DFT results

[DFT (PBE)] PtCuAl4 intermetallic (space group No. 123), Co on the Cu site, 1 in every 4 substituted: density of states N(E) averaged over approximately EF ± 0.4 eV = 0.399 states/eV per atom
[DFT (PBE)] Na2TaNbO6 (space group R-3), (11-20) surface, 11.1 Å film: mean nearest-neighbour (NN) spacing = 1.972 Å, separation of the film's two opposite outermost atomic planes = 10.46 Å, shortest nearest-neighbor distance = 1.780 Å
[DFT (PBEsol)] yttrium scandium aluminum nitride YSc2Al2N5 (space group No. 160), neutral Sc vacancy (site 2 of 2), 40-atom host supercell (remark: doubtful: the moment doesn't fit the electron count, so bands are partly filled on this k-mesh): M_tot per cell = 1.14 Bohr magnetons, largest local magnetic moment (spin contribution) = 0.106 Bohr magnetons
[PET-OMat-S (machine-learned potential)] hafnium molybdenum nitride HfMoN2 (space group No. 187): atomic volume = 11 Å³/atom
[r2SCAN meta-GGA] InGa2P2As (space group No. 8), neutral In vacancy, 36-atom cell, μi = μi(pure element): E_f = 4.4 eV
[SevenNet-0 (machine-learned potential)] BaCd11 intermetallic (space group No. 141), Ag on the Cd site (site 2 of 3), 1 in every 22 substituted: substitution energy E_sub = 0.0 eV
[DFT (PBE)] Zr5CuSn3 (space group P63/mcm): atomic volume = 21 Å³/atom
[r2SCAN+D4] strontium aluminum silicide SrAlSi (space group No. 187), (11-20) face, 4.2 Å slab: calculated band-gap energy = 0.0 eV [expt.: bulk SrAlSi (phase not stated): band gap = 0 eV (a metal, no gap)]